Simulation summary

Formula & Space group & Case & Theory & Remark & Result \\
\hline
a-InGaZnO$_{4}$ (cooling rate 3 K/ps) & - & O atom (bonded to 3 In and 1 Ga; 3.73 Å from the defect) at interstitial H (charge -1; as a hydroxyl; nearest metals Ga at 2.4 Å, In at 2.4 Å, Zn at 2.4 Å, In at 2.7 Å and Ga at 3.4 Å) & LAK on r2SCAN geometries & such values missed their lab check; a learned potential made the glass; metals trap two of the electrons, and in HSE06 such forms are almost never as stable as charge +1; includes a lasting rearrangement of the glass & ¹⁷O quadrupole coupling constant (C_Q) 2.69 MHz \\
cubic Pd$_{3}$In & Pm$\bar{3}$m, cubic & - & r2SCAN + spin-orbit coupling & not checked against measurements & total Fermi surface area, summed over both spins 29.9 Å⁻²; mean Fermi velocity v$_{F}$ 5.66 ×10⁵ m/s; density of states at the Fermi level 0.741 states/(eV atom) \\
SiH$_{4}$* → SiH$_{3}$* + H* on Ru(10$\bar{1}$5) & - & - & rev-vdW-DF2 & this method missed its lab check; it probably has a faster way to split; no saddle, as the path falls straight to the products; a reactant or product has no intact minimum & apparent activation energy along the proposed path, relative to the reactant in the gas phase -2.73 eV \\
non-crystalline In–Ga–Zn oxide with [In]:[Ga]:[Zn] = 1:3:2 & - & In atom (with a share of the trapped electrons; neighbours O at 2.20, 2.30 and 2.45 Å; nearest metal Ga at 3.03 Å; 2.65 Å from the defect) at interstitial H (charge -1; as a hydroxyl; nearest metals Zn at 2.4 Å, In at 2.7 Å, In at 2.8 Å, Ga at 2.8 Å and Ga at 3.0 Å) & LAK on r2SCAN geometries & such values missed their lab check, which had only other elements; a learned potential made the glass; it may ionize in a larger cell; metals trap two of the electrons, and in HSE06 such forms are almost never as stable as charge +1 & indium-115 quadrupolar coupling C_Q -257 MHz; quadrupole asymmetry parameter η 0.78 \\
one Cu atom on a free-standing 1H-MoSe$_{2}$ monolayer with a top-bottom Se vacancy pair at the closest possible separation & - & at the transition state for crossing the sheet & r2SCAN+rVV10 & - & magnitude of z relative to the sheet midplane 0.00 Å; Bader charge on the Cu atom -0.49 e; Hirshfeld spin moment of Cu 0.02 Bohr magnetons; total spin magnetic moment 1 Bohr magnetons; nearest-neighbor Cu–Mo distance 2.22 Å; sheet deformation energy 2.84 eV \\
F-terminated m-HfO$_{2}$($\bar{1}$11) (18.3 F nm⁻²) & - & reaction Hf(py)* + pyridine(g) → Hf(py)2* (py = pyridine) at a top Hf atom (originally bonded to already come out onto the surface, 6.3 Å from its site, and has 6 F), rebuilt surface geometry, in-plane cell area 1.31 nm² & ωB97M-V//r2SCAN+rVV10 & not checked against measurements; crowded by its periodic images; the surface has many rebuilt forms, and lower ones may exist; the surface is metastable, as it has a lower form & energy change on ligand uptake -1.81 eV \\
α-quartz SiO$_{2}$(0001) with a surface F density of 9.7 nm⁻² & - & etch step (*O)SiF3 + HF(g) + H2O(g) → *OH + H2O(g) + SiF4(g) (HF breaking the last Si-O back bond, with H2O as the proton's relay; once the site has reacted with 1 HF), supercell cross-section 1.44 nm² & RPBE//r2SCAN+rVV10 & r2SCAN+rVV10 missed its lab check on barriers; a higher saddle may lie on the way; the saddle covers only a later part of the step; the saddle covers only part of the step & reverse barrier from the adsorbed products 2.19 eV \\
a 4-atom Au cluster on θ-TaN(0001), with a full layer of NH in the places of the next N & - & unreacted with the surface & DFT (PBEsol) & the same calculation in r2SCAN+rVV10 missed its lab check; a larger cell may hold a lower, longer shape; an idealized termination & energy of the heaped or upright form less the flat-lying form -0.52 eV \\
AlN (wurtzite, P6_3mc) & - & film orientation (0001), biaxial strain -3%, domain state: single & DFT (LDA) & not checked against measurements & effective piezoelectric coefficient d$_{33}$,f of a clamped film along the film normal 2.47 pm/V \\
[Mn(C$_{3}$H$_{4}$N$_{2}$)(H$_{2}$O)$_{5}$]2+ (solvent: water) & - & octahedral, sextet, ligand bound by 1 ring N, protonated at ring N; ligand, in any protonation state: pyrazole & B3LYP-D4/C-PCM with no outer waters & - & bond length r(O-H) at the H bearing the most positive charge 0.971 Å; E$_{ZPE}$ 504.6 kJ/mol; number of atoms coordinated to Mn 6 \\
β-Si$_{3}$N$_{4}$(0001) slab carrying 6.0 OH and 6.0 NH surface groups per nm² & - & reaction aniline → NHPh* + H* (by N-H scission, opening one of the surface's Si-N bonds), simulation cell cross-section 1.50 nm² & r2SCAN+rVV10 & the slab has a lower form & Bader partial charge on the reacting Si atom in the transition-state structure 3.21 e; Bader partial charge on the reacting H atom in the transition-state structure 0.51 e \\
scission of chemisorbed CO$_{2}$ into adsorbed CO and adsorbed O on CsCl-type RuSi(110) with Ru/Si termination & - & - & rev-vdW-DF2 & this method missed its lab check & activation barrier relative to the adsorbed reactant 0.29 eV; E$_{TS}$ − E(gas-phase reactant) 0.12 eV \\